{"compound": "Si(100)-(2×1) with Cl-saturated dimers (1 Cl on each dimer Si)", "system": "recoil ejection of Si from the surface, single MD trajectory, 13.44 eV outward normal recoil of Si (4 Si-Si surface bonds, depth 3.15 Å below the top atom), cell area 1.18 nm², 0 K", "method": "r²SCAN molecular dynamics", "kinetic energy of the Si along the normal (at 59.55 fs) [eV]": 1.57, "kinetic energy of the Si along the normal (at 75.25 fs) [eV]": 1.37, "kinetic energy of the Si along the normal (at 93.17 fs) [eV]": 0.98, "kinetic energy of the Si along the normal (at 114.98 fs) [eV]": 0.62, "kinetic energy of the Si along the normal (at 142.18 fs) [eV]": 0.49, "kinetic energy of the Si along the normal (at 170.3 fs) [eV]": 0.36}